Computed values

With DFT-r2SCAN, we obtain for Hf5Rh2B12 [R-3m] (element: Rh) an E_surf for the lowest-energy termination of the most easily formed face of 1.92 J/m2, a work function ϕ of the energetically favoured termination of the easiest-to-form crystal face of 5.25 eV and a rhodium share of the lowest-energy facet viewed down the surface normal of 90 %. With DFT-r2SCAN, we obtain for KY4Ge5 [Cmcm] an E_surf for the lowest-energy termination of the most easily formed face of 0.10 J/m2. With r2SCAN+rVV10, we obtain for BaCoGeO [P4/nmm] an E_surf for the lowest-energy termination of the most easily formed face of 0.57 J/m2 and a work function ϕ of the energetically favoured termination of the easiest-to-form crystal face of 1.35 eV. With DFT-r2SCAN, we obtain for SrCa3LaYHf8Cu3Te6 [I4/mmm] an E_surf for the lowest-energy termination of the most easily formed face of 0.29 J/m2 and a work function ϕ of the energetically favoured termination of the easiest-to-form crystal face of 2.68 eV. Calculations on BaLa4As4S [I4/mmm] with r2SCAN+rVV10 yield an E_surf for the lowest-energy termination of the most easily formed face of 0.40 J/m2. Calculations on RbLa4As2Te3 [R-3m] with DFT-r2SCAN yield an E_surf for the lowest-energy termination of the most easily formed face of 0.41 J/m2 and a work function ϕ of the energetically favoured termination of the easiest-to-form crystal face of 0.77 eV. With DFT-r2SCAN, we obtain for Ba2Sc8Mg6Zr8PdC11 [R-3m] an E_surf for the lowest-energy termination of the most easily formed face of 0.42 J/m2 and a work function ϕ of the energetically favoured termination of the easiest-to-form crystal face of 2.29 eV. Calculations on Sr2Al2Ge3 [C2/m] with DFT-r2SCAN yield an E_surf for the lowest-energy termination of the most easily formed face of 0.62 J/m2 and an aluminum share of the lowest-energy facet viewed down the surface normal of 15 %.